When SrScPt2Zn (I-4m2) is calculated with r2SCAN-L, the mean density of states in a window of roughly ±0.4 eV centred on E_F is 0.546 states/eV per atom.

We ran r²SCAN on Ni3Zn (I4/mmm) and found that its mean density of states in a window of roughly ±0.4 eV centred on E_F is 0.777 states/eV per atom, its spin polarization P close to the Fermi level is -50.42 % and its highest spin moment of any atom is 0.512 μ_B.

When Zr2Ti2Zn2GaSi (C222) is calculated with GGA-PBEsol, the mean density of states in a window of roughly ±0.4 eV centred on E_F is 0.720 states/eV per atom and the mixing enthalpy with respect to I-4m2 ZrTiZnGa and I-4m2 ZrTiZnSi is -4.180 meV atom⁻¹.

When Se_i (q = 0) in Y8BiTe4Se3 (R-3m) (supercell size: 32 atoms) is calculated with BEEF-vdW, the mean density of states in a window of roughly ±0.4 eV centred on E_F is 0.446 states/eV per atom.